At the GFN1-xTB (tight binding) level, InGaN2 [P3m1] (-2.4% biaxial strain in the (0001) plane) shows a cell volume per atom of 14.5 A^3/atom.

According to MACE-MPA-0 (machine-learned potential), CoPtGeSi [Pmn2$_{1}$, No. 31] has a B$_{0}$ of 163 GPa.

According to rigid-ion Morse (force field), MgZnO$_{2}$ [Cm, No. 8] ((001) biaxial strain, ε = -3%) has a cell volume per atom of 11.5 A^3/atom.

At the r2SCAN+D3(BJ)-ATM+SOC level, In$_{2}$AlNAs$_{2}$ [Imm2, No. 44] (remark: doubtful: it includes the strain energy of another functional's geometry) shows a formation enthalpy of -0.29 eV atom⁻¹.

According to r²SCAN, LaKO$_{2}$ [P6$_{3}$/mmc, No. 194] has a calculated E$_{gap}$ of 1.61 eV.

According to GGA-PBEsol, corundum-type In2O3 [R-3c] (+1.5% shear strain between [1-100] and [0001]) (remark: doubtful) has a hole effective mass (harmonic mean over directions) of 1.573 mₑ.

At the PBE+D3(BJ) level, WMoSe$_{3}$Te [P3m1, No. 156] shows a lowest optical-branch frequency at the BZ center (negative for an imaginary mode) of 29.48 cm⁻¹.

At the GGA-PBEsol level, GeSi$_{3}$O$_{8}$ [P2/m, No. 10] shows an electron effective mass m* of 0.46 mₑ.

According to LDA, NaMgP [P63mc] (+2.25% biaxial strain in the (0001) plane, other dimensions held) has a calculated E$_{gap}$ of 0.85 eV.

At the GGA-PBE level, Ti$_{2}$TaHfSi$_{4}$ [Pmmm, No. 47] ((001) biaxial strain, ε = +1%) shows a cell volume per atom of 15.9 A^3/atom.

At the Stillinger-Weber (force field) level, zinc monosulfide [P6$_{3}$mc, No. 186] ((0001) biaxial strain, ε = +0.8%) shows an E$_{strain}$ of 0.737 meV per atom and a mean in-plane stress σ$_{∥}$ (positive = tensile) of 0.742 GPa.

According to rev-vdW-DF2, ZrTiS4 [P-6m2] has a calculated E$_{gap}$ of 0.00 eV.

At the GGA-PBE level, In2ScTiO6 [I4/m] shows a cell volume per atom of 12.2 A^3/atom.

According to PET-MAD-S 1.6 (machine-learned potential), PbCd5Se5Te [Cm] has a lowest optical-branch frequency at the BZ center (negative for an imaginary mode) of 16.42 cm⁻¹.

At the rev-vdW-DF2 level, InGaAsCl [R3m] shows a unit-cell edge length a of 4.028 Å, a c lattice constant of 24.79 Å, a ρ$_{calc}$ of 4.219 g/cc and a mean nearest-neighbour distance of 2.616 Å.

At the MS2 level, high-temperature hexagonal caesium copper trichloride shows a calculated E$_{gap}$ of 0.00 eV. When CsCuCl3 (perovskite) is measured, the optical gap is 2.2 eV (film, direct, UV-Vis Tauc plot).

According to r²SCAN, Na$_{2}$CoF$_{5}$ [C2/c, No. 15] has a calculated band gap on the k-point mesh, which may exceed the true gap (0 if below 0.1 eV) of 1.18 eV.

At the PBE+U level, TlVO$_{2}$F$_{2}$ [P2$_{1}$, No. 4] shows a formation enthalpy of -2.38 eV atom⁻¹.

At the r2SCAN+rVV10 level, Mo6PtAl [Pm-3] (remark: doubtful: it includes the strain energy of another functional's geometry) shows a formation enthalpy of -0.19 eV atom⁻¹.

According to GGA-PBE, HfTi$_{2}$VSi$_{4}$ [Pmm2, No. 25] has a formation enthalpy of -0.44 eV atom⁻¹.

According to PBE+U+D3(BJ)-ATM, ZrHfO4 [Pnc2] has a cell volume per atom of 12.4 A^3/atom.

According to rigid-ion Morse (force field), α-quartz germanium(IV) oxide ((0001) biaxial strain, ε = +2.4%) (remark: doubtful) has an E$_{strain}$ of 2.876 meV per atom and a mean in-plane stress σ$_{∥}$ (positive = tensile) of 1.519 GPa.

At the PW91 level, a free-standing 2D crystal of ZrTi$_{2}$SnS$_{8}$ (+4% in-plane biaxial strain) shows an IP of 6.48 eV.

At the GGA-PBEsol level, NbRuCo$_{3}$Cu$_{3}$ [P$\bar{4}$m2, No. 115] shows a formation enthalpy of 0.17 eV atom⁻¹.